First-principles data

HfB2 (space group P6/mmm), Ta migration by the vacancy mechanism, on Hf's site, paired with a vacancy of Hf, rich limits set by the pure elements or spontaneous vacancies, ignoring other compounds
functional: r2SCAN
remark: this method missed its lab check; may not be converged with the cell's size; diffusion in real samples may be far faster
Q with thermal equilibrium vacancies (Hf-rich limit): 11.61 eV
Q with thermal equilibrium vacancies (B-rich limit): 8.40 eV

hafnium(III) nitride (space group #225), vacancy-mediated In diffusion, substitutional on the N site, paired with a N vacancy, chemical potentials limited by the elemental phases or spontaneous vacancy formation, competing compounds neglected
functional: PBEsol on r2SCAN geometries
remark: the same calculation in r2SCAN missed its lab check; diffusion in real samples may be far faster
Q with thermal equilibrium vacancies (Hf-rich limit): 3.00 eV
Q with thermal equilibrium vacancies (N-rich limit): 4.90 eV

ScAl (space group #221), vacancy-mediated In diffusion, In_Sc + V_Sc start, lowest-energy pair with In on the Al site, rich limits from the elemental phases or spontaneous vacancy formation, competing phases ignored
functional: optB86b-vdW on r2SCAN geometries
remark: the same calculation in r2SCAN missed its lab check; the whole cell distorts, so it may depend on the cell's size; an upper bound; diffusion in real samples may be far faster
Q with thermal equilibrium vacancies (Sc-rich limit): 2.45 eV
Q with thermal equilibrium vacancies (Al-rich limit): 1.50 eV

tantalum(III) nitride (space group #187), vacancy-mediated Y diffusion, substitutional on the Ta site, paired with a Ta vacancy, chemical potentials limited by the elemental phases or spontaneous vacancy formation, competing compounds neglected
functional: PBEsol on r2SCAN geometries
remark: the same calculation in r2SCAN missed its lab check; diffusion in real samples may be far faster
Q with thermal equilibrium vacancies (Ta-rich limit): 6.70 eV
Q with thermal equilibrium vacancies (N-rich limit): 4.03 eV

Ni3Si (space group Pm-3m), Na migration by the vacancy mechanism, on Ni's site, paired with a vacancy of Ni, rich limits set by the pure elements or spontaneous vacancies, ignoring other compounds
functional: r2SCAN
remark: this method missed its lab check; an upper bound; diffusion in real samples may be far faster
Q with thermal equilibrium vacancies (Ni-rich limit): 2.41 eV
Q with thermal equilibrium vacancies (Si-rich limit): 1.83 eV

Ni2Al3 (space group #164), vacancy-mediated Zr diffusion, substitutional on the Al site, paired with an Al vacancy, chemical potentials limited by the elemental phases or spontaneous vacancy formation, competing compounds neglected
functional: r2SCAN
remark: this method missed its lab check; an upper bound; diffusion in real samples may be far faster
Q with thermal equilibrium vacancies (Ni-rich limit): 2.75 eV
Q with thermal equilibrium vacancies (Al-rich limit): 3.81 eV

Mo3Al (space group #223), vacancy-mediated Zn diffusion, substitutional on the Mo site, paired with a Mo vacancy, chemical potentials limited by the elemental phases or spontaneous vacancy formation, competing compounds neglected
functional: r2SCAN
remark: this method missed its lab check; an upper bound; diffusion in real samples may be far faster
Q with thermal equilibrium vacancies (Mo-rich limit): 5.92 eV
Q with thermal equilibrium vacancies (Al-rich limit): 5.58 eV

titanium diboride (space group #191), vacancy-mediated Mn diffusion, substitutional on the Ti site, paired with a Ti vacancy, chemical potentials limited by the elemental phases or spontaneous vacancy formation, competing compounds neglected
functional: RPBE on r2SCAN geometries
remark: the same calculation in r2SCAN missed its lab check; may not be converged with the cell's size; diffusion in real samples may be far faster
Q with thermal equilibrium vacancies (Ti-rich limit): 9.97 eV
Q with thermal equilibrium vacancies (B-rich limit): 6.87 eV

zirconium disilicide (space group #63), vacancy-mediated Y diffusion, replacing Zr, paired with a vacancy on the Zr sublattice, axis lengths c < a < b, element-rich limits from the pure elements or spontaneous vacancy formation, ignoring other compounds
functional: r2SCAN
remark: this method missed its lab check; diffusion in real samples may be far faster
Q with thermal equilibrium vacancies (Zr-rich limit): 8.15 eV
Q with thermal equilibrium vacancies (Si-rich limit): 6.56 eV

OsAl (space group Pm-3m), Ni migration by the vacancy mechanism, on Al's site, paired with a vacancy of Al, rich limits set by the pure elements or spontaneous vacancies, ignoring other compounds
functional: RPBE on r2SCAN geometries
remark: the same calculation in r2SCAN missed its lab check; an upper bound; diffusion in real samples may be far faster
Q with thermal equilibrium vacancies (Os-rich limit): 5.50 eV
Q with thermal equilibrium vacancies (Al-rich limit): 6.22 eV

ruthenium monosilicide (space group #221), vacancy-mediated La diffusion, substitutional on the Si site, paired with a Si vacancy, chemical potentials limited by the elemental phases or spontaneous vacancy formation, competing compounds neglected
functional: r2SCAN
remark: this method missed its lab check; diffusion in real samples may be far faster
Q with thermal equilibrium vacancies (Ru-rich limit): 1.51 eV
Q with thermal equilibrium vacancies (Si-rich limit): 1.78 eV

RuTi (space group #221), vacancy-mediated Pd diffusion, substitutional on the Ti site, paired with a Ti vacancy, chemical potentials limited by the elemental phases or spontaneous vacancy formation, competing compounds neglected
functional: RPBE on r2SCAN geometries
remark: the same calculation in r2SCAN missed its lab check; may not be converged with the cell's size; an upper bound; diffusion in real samples may be far faster
Q with thermal equilibrium vacancies (Ru-rich limit): 4.60 eV
Q with thermal equilibrium vacancies (Ti-rich limit): 6.08 eV